At the r2SCAN+rVV10 on r2SCAN geometries level, (10-10) cleavage of Al$_{3}$Pd$_{2}$ in P-3m1, No. 164 (D513 structure, cut between atomic planes 1.22 Å apart, with Al outermost on one side and Pd and Al on the other, reconstructed in a cell of 5.16 × 8.43 Å) (remark: not checked against measurements) shows a relaxed work of separation (both faces together, for the lowest structure found in r2SCAN) of 3.48 J/m².
At the r²SCAN level, brittle cleavage along a (100) sheet of Al solutes occupying Cu lattice sites in copper (Cu) in Fm-3m, No. 225 (Al areal density 3.92 nm⁻², i.e. 1 per 4 in-plane primitive cells, uncharged cell, interlayer spacing 1.79 Å at the cut) (remark: not checked against measurements) shows a relaxed work of separation (both faces together) of 3.42 J/m².
At the r²SCAN level, cleavage on the (111) plane of LiF in Fm-3m (cut between atomic planes 1.15 Å apart, with Li outermost on one side and F on the other) (remark: not checked against measurements; a lower structure may be missing; may depend on the slab's thickness) shows a relaxed work of separation (both faces together, in the 1×1 cell) of 9.49 J/m².
At the RPBE on rescaled r2SCAN geometries level, brittle cleavage along a (0001) sheet of W solutes occupying Ru lattice sites in elemental ruthenium (Ru) in P6$_{3}$/mmc, No. 194 (W areal density 3.95 nm⁻², i.e. 1 per 4 in-plane primitive cells, uncharged cell, interlayer spacing 2.13 Å at the cut) (remark: not checked against measurements) shows a relaxed work of separation (both faces together) of 5.00 J/m².
According to r2SCAN+rVV10 on r2SCAN geometries, cleavage on the (01-11) plane of SiO2 in P3121 (α-quartz structure, cut between atomic planes 0.94 Å apart, with O outermost on both sides) (remark: not checked against measurements; the slab may have begun to change phase, so it may depend on the thickness; the clean faces are a reconstruction, which may need heat to form; may depend on the slab's thickness; the indices depend on the axes' setting, which may be turned 180° about c from the usual one) has a relaxed work of separation (both faces together, in the 1×1 cell) of 2.56 J/m².
At the RPBE on rescaled r2SCAN geometries level, cleavage through a sheet of V on Mo sites in the (100) plane of Mo in Im-3m (2.52 V per nm² or 1 per 4 primitive cells of the plane, neutral cell, cut between atomic planes 1.58 Å apart) (remark: not checked against measurements; may be of another magnetic state) shows a relaxed work of separation (both faces together) of 6.04 J/m².